Simulation summary

crystal & method & remark & segregation energy, E$_{seg}$, with respect to the most stable bulk site in Rh (negative for attraction) [eV] \\
\hline
O diffusion along the fcc Rh Σ3[1$\bar{1}$0](112) STGB & PBEsol & the same calculation in r2SCAN missed its lab check & -1.14 \\